When KMnH<sub>2</sub>Cl<sub>8</sub> (space group No. 2) is calculated with r2SCAN+U+rVV10, the m<sub>h</sub>* (15° from c*) is 3.7 m_0, the hole effective mass at 25° from [110] is 4.9 m_0 and the hole eff. mass (21° from bc-plane normal) is 29 m_0.
We ran r2SCAN+U+rVV10 on CaFeCl<sub>6</sub> (space group No. 15) and found that its hole effective mass at 6° from [101] is 1.6 m_0, its hole effective mass at 20° from [10−1] is 7.5 m_0 and its hole mass along the b-axis is 18 m_0.
When K2NpI2Cl4 (space group C2/m) is calculated with r2SCAN+rVV10, the m<sub>h</sub>* (19° from c*) is 3.0 m_0, the hole mass along the b-axis is 8.7 m_0 and the hole effective mass at 19° from the a axis is 31 m_0.
When NaSr3MoO6 (space group C2/c) is calculated with r2SCAN+U, the hole eff. mass (13° from bc-plane normal) is 5.9 m_0, the hole mass along the b-axis is 8.0 m_0 and the hole effective mass at 13 degrees from the crystallographic c direction is 9.4 m_0.
When Cs5N2I4 (space group P2/m) is calculated with r2SCAN+rVV10, the hole eff. mass (2° from bc-plane normal) is 19 m_0 and the hole effective mass at 2 degrees from the crystallographic c direction is 28 m_0.
When V<sub>3</sub>O<sub>7</sub> (space group No. 4) is calculated with r2SCAN+U, the hole effective mass at 2° from [101] is 2.7 m_0, the hole mass along the b-axis is 8.2 m_0 and the hole effective mass at 2° from [10−1] is 12 m_0.
We ran DFT-r2SCAN on K<sub>3</sub>BiF<sub>7</sub> (space group No. 8) and found that its hole eff. mass (16° from bc-plane normal) is 14 m_0, its hole effective mass at 16 degrees from the crystallographic c direction is 21 m_0 and its hole mass along the b-axis is 26 m_0.
When CaZnFe(AsO<sub>4</sub>)<sub>2</sub>(O<sub>2</sub>) (space group No. 2) is calculated with r2SCAN+U, the hole effective mass at 2° from the a axis is 0.98 m_0 and the hole mass 14° off the (010) normal is 9.8 m_0.
We ran r2SCAN+rVV10 on Ba<sub>5</sub>Bi<sub>3</sub> (space group No. 193) and found that its in-plane (ab) hole effective mass is 1.6 m_0 and its hole eff. mass (c direction) is 4.1 m_0.
We ran r2SCAN+rVV10 on Cs<sub>6</sub>Br<sub>5</sub> (space group No. 12) and found that its hole eff. mass (3° from bc-plane normal) is 1.9 m_0, its hole effective mass at 3 degrees from the crystallographic c direction is 3.1 m_0 and its hole mass along the b-axis is 3.9 m_0.
When Cu3TiO4 (space group C2/m) is calculated with r2SCAN+U, the hole mass along the b-axis is 2.1 m_0, the hole effective mass at 5° from the a axis is 9.0 m_0 and the m<sub>h</sub>* (5° from c*) is 22 m_0.
We ran DFT-r2SCAN on Ba<sub>2</sub>YbTaO<sub>6</sub> (space group No. 148) and found that its in-plane (ab) hole effective mass is 4.5 m_0 and its hole eff. mass (c direction) is 2.9 m_0.